rev-vdW-DF2//r2SCAN+rVV10 predicts that the reaction Al(CH3)2* + F* + CH4(g) → Al(CH3)3* + HF(g) at the added Al atom (originally bonded to 5 F) on α-AlF<sub>3</sub>(01-12) with a single AlF<sub>3</sub> ad-unit (1.92 nm^2 surface supercell) (remark: not checked against measurements; a state may be metastable) has a reaction energy of the ligand's uptake of 2.85 eV.
r2SCAN+rVV10 gives the reaction HfI3* + Cl* + HI(g) → HfI4* + HCl(g) at a top Hf atom (originally bonded to 4 O and 3 Cl) on chlorine-terminated m-HfO<sub>2</sub>(-111) with a Cl surface density of 9.2 nm⁻² (1.31 nm^2 surface supercell) (remark: not checked against measurements; includes the strain of a crowded layer; may include a rearrangement of the surface) a reaction energy of the ligand's uptake of 0.13 eV.